crystal & symmetry & system & theory & volume [Å³ per atom] \\
\hline
rhombohedral In2 S1 Sc2 & R-3m & - & vdW-DF2 & 24.7 \\
monoclinic Cd2 S2 Se1 Te1 Zn2 & Cm & - & HSE & 25.7 \\
tetragonal Al2 Sr1 Te4 & I422 & - & GGA-PBEsol & 31.9 \\
tetragonal Ba1 Ga1 In1 Mg2 & I4mm & - & GGA-PBEsol & 27.0 \\
monoclinic Cd1 S6 Sn5 & C2/m & - & GGA-PBEsol & 23.2 \\
YInSc2Al2N6 & Cm & - & PET-OMAD-S (machine-learned potential) & 11.0 \\
monoclinic As2 In5 P2 Sb1 & Cm & +0.8% uniaxial strain along [100] & GGA-PBEsol & 28.3 \\
tetragonal Ag1 Hf4 Ir1 & P4/mmm & - & PET-MAD-S 1.6 (machine-learned potential) & 19.6 \\
monoclinic B2 Cu2 S1 Se3 & C2 & - & PET-MAD-S 1.6 (machine-learned potential) & 16.2 \\
tetragonal Cd1 Mg1 Se2 & P4/mmm & - & DFT-LDA & 20.7 \\
orthorhombic Ge1 V5 & Cmmm & - & r²SCAN & 13.3 \\
tetragonal C4 Si3 Ti1 & P-4m2 & - & PET-MAD-S 1.6 (machine-learned potential) & 11.0 \\